Simulation summary

## an O vacancy near the interface of amorphous ZrO2 on amorphous Al2O3, 0.9 Å into the amorphous Al2O3 from interface 1, at a site bonded to 2 Al + 1 Zr
r²SCAN results
remark: one site in one model; shallow levels aren't counted; includes a wider rearrangement of the stack; a lower structure may be missing
thermodynamically stable charge state with E_F at the valence band maximum of amorphous ZrO₂: 2 e
stable charge state at the CBM of amorphous ZrO₂: 0.00 e

## H_i point defect near the interface of a-ZrO₂ on a-SiO₂, 4.6 Å from interface 1 in a-ZrO₂, bonded to 1 O for q = +1 and to 3 Zr for q = -1
r²SCAN results
remark: one site in one model; shallow levels aren't counted; its depth differs with its charge
thermodynamically stable charge state with E_F at the valence band maximum of amorphous ZrO₂: 1 e
stable charge state at the CBM of amorphous ZrO₂: -1 e